DFT results

HSE run on h-BN in P63/mmc, N on B's site next to N on B's site, at the measured lattice, charge -1, spin 1/2, about C1 symmetry, nucleus: N with 2 N at 1.42 Å, part of the defect and with the most spin (remark: a lower, rearranged state exists) finished: net p spin on the atom (in its PAW sphere) = 0.433 electrons
HSE run on argutite (GeO₂), vanadium atom occupying a germanium lattice site, charge 0, spin 1/2, about D2h symmetry, nucleus: O with 2 Ge at 1.87 to 1.90 Å and 1 V at 1.91 Å, 1.91 Å from the atom with the most spin, mean of 4 alike finished: net p spin on the atom (in its PAW sphere) = -0.015 electrons